DFT (PBEsol) predicts that Al2Ir2Fe2MnTi (space group I-4) has a magnetic moment of 0.4 μB/atom.
DFT (PBEsol) predicts that RuCr3Mo2Mn2 (space group Pmmm) (at 9 gigapascals) has a magnetic moment of 0.3 μB/atom.
HSE06 hybrid DFT predicts that CrHfF6 (space group I4/mmm) (spins ferromagnetic) has a magnetic moment of 0.5 μB/atom.
HLE17 predicts that PuRb2Cl6 (space group P-3m1) has a magnetic moment of 0.4 μB/atom.
HSEsol gives Al2Ru2Ce2C (space group C2/m) (uniaxial strain ∥ [100]: -1.5%, transverse dimensions constant) a magnetic moment of 0.3 μB/atom.
PBEsol+SOC predicts that LiCo3C (space group Pm-3m) has a magnetic moment of 0.4 μB/atom.
r2SCAN meta-GGA gives Ag4V (space group C2/m) a magnetic moment of 0.0 μB/atom.
DFT (PBEsol) predicts that SnIr2Mn (space group Fm-3m) has a magnetic moment of 1.2 μB/atom.
Experiment gives NiCo (Fm-3m) a saturation moment per atom of 1.2 μB (extrapolated to 0 K and infinite field, magnetic induction). HSE06 hybrid DFT gives NiCo (space group Pm-3m) a magnetic moment of 1.4 μB/atom.
r2SCAN meta-GGA gives Pt6IrMn (space group I4/mmm) a magnetic moment of 0.0 μB/atom.
SCAN gives VC (space group P-6m2) a magnetic moment of 0.4 μB/atom.
HSE03 gives Pt2Co9Fe (space group P3m1) (remark: doubtful: the cell isn't fully relaxed) a magnetic moment of 1.8 μB/atom.